First-principles data

Er5Mg24 (space group #217) by r²SCAN (remark: metallic, and in good metals electrons carry most of the heat) => bulk/shear modulus ratio 1.76, longitudinal wave velocity 4.71 km s⁻¹, v_t 2.68 km s⁻¹, average sound velocity 2.98 km s⁻¹, θ_Debye 307 K, theoretical minimum κ_L 0.67 W/(m K)
Cu8O17Sr8 (space group #12) by r²SCAN => Sr-4d N(E_F) per eV per Sr atom 0.009, Cu-3d N(E_F) per eV per Cu atom 0.38, O-2p N(E_F) per eV per O atom 0.18